{"formula": "As2La2Rh5", "sg": "#123", "xc": "DFT-r2SCAN", "average Bader charge of La [e]": 1.55, "average Bader charge of Rh [e]": -0.53, "average Bader charge of As [e]": -0.23}
{"formula": "BaF7Nb", "sg": "#11", "xc": "DFT-r2SCAN", "average electron effective mass [m_0]": 21.00}
{"formula": "FePd3Pt12", "sg": "#123", "xc": "DFT-r2SCAN", "calculated Eg (with SOC) [eV]": 0.00}
{"formula": "RbCl3", "sg": "Pnma", "xc": "r²SCAN+rVV10 shifted to the HSE06 gap", "long-wavelength index of refraction": 1.91, "electronic contribution to the dielectric constant": 3.65, "589 nm refractive index": 2.00, "optical anisotropy Δn in the long-wavelength limit": 0.562, "birefringence at 589 nm": 0.679, "Abbe number": 13}
{"formula": "scheelite-type BiF4Li", "xc": "DFT-r2SCAN", "bulk modulus K [GPa]": 79}
{"formula": "Ag4SeTe2", "sg": "#12", "xc": "DFT-r2SCAN", "real part of the dielectric constant at a wavelength of 633 nm": 5.4, "imaginary permittivity ε″ at 633 nm": 11}
{"formula": "AlCuF6K", "sg": "#62", "xc": "r²SCAN+U", "energy above hull (E_hull) [meV per atom]": 0.0, "mass density [g/cc]": 3.55}
{"formula": "Sr2Mg12Au7", "sg": "P-6", "xc": "DFT-r2SCAN", "calculated Eg (with SOC) [eV]": 0.00}
{"formula": "O8RbTaV2", "sg": "#62", "xc": "DFT-r2SCAN", "magnitude of the Ta quadrupole coupling constant [MHz]": 354, "Ta NQR frequency ν_NQR (highest line) [MHz]": 75.1}
{"formula": "Cs3NaNp3S8", "sg": "R-3m", "xc": "r²SCAN+rVV10 shifted to the HSE06 gap", "calculated absorption onset energy minus bandgap [eV]": 0.24, "direct absorption onset at α = 10 μm⁻¹ [eV]": 3.04, "direct absorption coefficient at 589 nm [per μm]": 0.00, "ideal solar conversion efficiency of a 0.5 micron thick PV cell without phonon-assisted absorption [%]": 12.9}
{"formula": "TaW3", "sg": "Fm-3m", "xc": "DFT-r2SCAN", "remark": "metallic, and in good metals electrons carry most of the heat", "electronic part of the thermal conductivity at 300 K derived from the electrical resistivity via the W–F law [W m-1 K-1]": 160, "Pugh's ductility index (B/G)": 2.34, "longitudinal wave speed cL [km/s]": 4.96, "transverse sound velocity [km/s]": 2.59, "mean sound velocity vm [km/s]": 2.90, "Debye temperature [K]": 340, "minimum phonon thermal conductivity [W m-1 K-1]": 0.88}
{"formula": "NdRuSi", "sg": "#129", "xc": "DFT-r2SCAN", "minimum ruthenium–silicon bond distance d_min [angstrom]": 2.42, "minimum neodymium–ruthenium bond distance d_min [angstrom]": 3.06}